{"compound": "Al2BP2As", "space_group": "I-4m2", "method": "PBEsol", "volume [Å³/atom]": 17.9}
{"compound": "NbNiTe5", "space_group": "Cmcm", "system": "sheet, 2 layers", "method": "rVV10", "work function [eV]": 4.91}
{"compound": "LaPd4Ge2 (001) surface", "space_group": "P42/mnm", "system": "7.9 Å film", "method": "PBEsol", "density of states within about 0.2 eV of the Fermi level [states/eV per atom]": 0.729}
{"compound": "Cu2ZnSiS4", "space_group": "Pc", "system": "Pb substituting for Cu (site 2 of 2), 1 in 8", "method": "PBEsol", "substitution energy [eV]": 2.44}